[rVV10] WMoS₂Te₂ [P6̄m2] (remark: doubtful: the gap is so narrow that the bands may be crossed or inverted): theoretical Eg (direct) = 0.194 eV